Computed values

DFT (LDA) run on Mg₂PbZnS₄ [P3m1, no. 156] (remark: doubtful: it includes the strain energy of another functional's geometry) finished: heat of formation = -1.01 eV atom⁻¹
DFT-PBEsol run on BaSr₂MgTe₄ [P-1, no. 2] finished: heat of formation = -1.45 eV atom⁻¹
DFT-HSE06 run on Ru2Al3 [I4/mmm] finished: heat of formation = -0.90 eV atom⁻¹
DFT-PBEsol run on PbCd₃S₄ [Pm, no. 6] finished: heat of formation = -0.52 eV atom⁻¹
DFT-r2SCAN run on Co₃Pt₅ [P4/mmm, no. 123] finished: heat of formation = -0.16 eV atom⁻¹
DFT-r2SCAN run on MgZnGaAl₂ [I4mm, no. 107] finished: heat of formation = -0.06 eV atom⁻¹
DFT (LDA) run on Mo₃VTe₈ [Pmm2, no. 25] (remark: doubtful: it includes the strain energy of another functional's geometry) finished: heat of formation = -0.28 eV atom⁻¹
DFT-HSE06 run on Sc₆TeO₁₂ [R-3, no. 148] finished: heat of formation = -3.26 eV atom⁻¹
vdW-DF run on VC [P63/mmc], started as wurtzite finished: heat of formation = -0.49 eV atom⁻¹; vs lab value: VC (NaCl type, Fm-3m): formation enthalpy -102.6 kJ/mol, or -0.5317 eV/atom
DFT-HSE06 run on CaSnNb₂O₈ [I-4m2, no. 119] finished: heat of formation = -2.42 eV atom⁻¹
SevenNet-0+D3(BJ) (machine-learned potential) run on In₄Ga₂P₅As [P3m1, no. 156] finished: heat of formation = -0.21 eV atom⁻¹
DFT-PBEsol run on Y₂Ru₂Ga₃ [C2/m, no. 12] finished: heat of formation = -0.58 eV atom⁻¹
PET-OMAD-S (machine-learned potential) run on Ga₇As₃Bi₄ [R3m, no. 160] finished: heat of formation = -0.05 eV atom⁻¹
r2SCAN+SOC run on lanthanum polonide [Fm-3m, no. 225] finished: heat of formation = -1.38 eV atom⁻¹
r2SCAN-L run on Ba₃RuS₆ [R-3c, no. 167] (remark: doubtful: it includes the strain energy of another functional's geometry) finished: heat of formation = -1.37 eV atom⁻¹
HSE06+D3(BJ) run on C₆H₉N₃S₂ [P2₁, no. 4] (remark: doubtful: it includes the strain energy of another functional's geometry) finished: heat of formation = -0.10 eV atom⁻¹
DFT-PBEsol run on Zr₂Ag₂Ga₃Sn [Fmmm, no. 69] finished: heat of formation = -0.41 eV atom⁻¹
DFT-PBEsol run on Ag₂Sb₂MnSe₆ [C2/c, no. 15] finished: heat of formation = -0.22 eV atom⁻¹
vdW-DF2 run on B₆PBi₃Sb₂ [P3m1, no. 156] finished: heat of formation = 0.64 eV atom⁻¹
SCAN run on Ta₂NbSbO₁₀ [Cm, no. 8] (remark: doubtful: it includes the strain energy of another functional's geometry) finished: heat of formation = -2.59 eV atom⁻¹
DFT-PBEsol run on WTaMoRu₅ [Cm, no. 8] finished: heat of formation = -0.08 eV atom⁻¹
DFT-PBEsol run on NaSrPbNbO₆ [F-43m, no. 216] finished: heat of formation = -2.10 eV atom⁻¹
DFT-r2SCAN run on LaScO₂Se [Cmcm, no. 63] finished: heat of formation = -3.31 eV atom⁻¹
DFT-PBEsol run on Co₃Sn₂AgIn₂ [R3m, no. 160] finished: heat of formation = 0.14 eV atom⁻¹